{"compound": "cyclo[CCCH(O)CHCHCH]* on Ru(10-11)", "method": "rev-vdW-DF2", "minimum bond length from adsorbed-species oxygen to surface ruthenium [Å]": 2.05, "minimum bond length from adsorbed-species carbon to surface ruthenium [Å]": 2.06, "O–C bond length in the adsorbate [Å]": 1.46, "max. C-C bond length (adsorbate) [Å]": 1.54}